PBEsol+DMFT at 600 K with a fixed double counting run on Sc3CrC4 (space group Immm, orthorhombic), double counting: fixed, bands: pbesol, kelvin: 600 finished: magnetic-ion share of the DMFT DOS at the gap edge where that share is smaller (0 if gapless or if a wide band sets the gap) = 0.00 %